GGA-PBEsol run on Nb6MoCo5 (Immm) finished: formation energy = 0.0 eV/atom
PET-OMat-S (machine-learned potential) run on BaCoRh4P2 (Immm) finished: shear modulus (Hill average) = 59.76 GPa, Young's modulus (Hill average) = 156.2 GPa, Poisson's ratio (Hill average) = 0.307, longitudinal speed of sound in a polycrystal = 4.974 km/s, transverse speed of sound in a polycrystal = 2.625 km/s, elastic Debye temperature = 346.5 K
HSE12s run on Ti4NbW3Cu4 (P-1), at 10 GPa finished: computed band gap = 0.0 eV
r2SCAN meta-GGA run on Na2SrCaMg2Si2N6 (C2) (remark: doubtful) finished: hole mass (harmonic mean over directions) = 1.597 m_e
PET-OMAD-S (machine-learned potential) run on CaMgGa4 (P6/mmm) finished: bulk modulus = 48 GPa
HSE06 hybrid DFT run on Ir4Sb4SeS3 (R3) finished: computed smallest direct gap = 2.253 eV, hole mass (harmonic mean over directions) = 0.393 m_e
GGA-PBEsol run on Pd3Se4 (C2/m), [100] axis strained uniaxially by -1.5% finished: density of states within about 0.2 eV of the Fermi level = 0.448 states/eV per atom, energy relative to the unstrained cell = 0.944 meV/atom, uniaxial stress, positive in tension = -1.020 GPa
GGA-PBEsol run on CdZn5SSe5 (P3m1), [11-20] axis strained uniaxially by -2.4% finished: mean electron effective mass = 0.10 m_e
r2SCAN+rVV10 run on AlTaNi2 (P4/mmm) finished: volume = 13 Å³/atom
HSE06 hybrid DFT run on LaFe4Al8 (I4/mmm), at 5 GPa (remark: doubtful) finished: volume = 15 Å³/atom
HSE06+D3(BJ) run on VSn3Se8 (P-3m1) finished: largest spin moment on one atom = 1.465 μB
r2SCAN meta-GGA run on CoIrAl (F-43m) finished: formation energy = -0.2 eV/atom
GFN1-xTB (tight binding) run on Pd7Al (P-1) finished: lowest optical phonon at the zone centre (negative if imaginary) = 74.27 cm⁻¹
WC run on HfFe2 (Fd-3m), UUDD spin arrangement finished: density of states within about 0.2 eV of the Fermi level = 1.512 states/eV per atom, largest spin moment on one atom = 0.859 μB, energy relative to the parallel start = 132.3 meV per Fe atom
HSE06 hybrid DFT run on SrCaIrPtSn4 (Amm2), (001) biaxial strain, ε = -0.5% finished: computed band gap = 0.0 eV
r2SCAN meta-GGA run on Pd4Zn5 (I4/mmm) finished: density of states within about 0.2 eV of the Fermi level = 0.339 states/eV per atom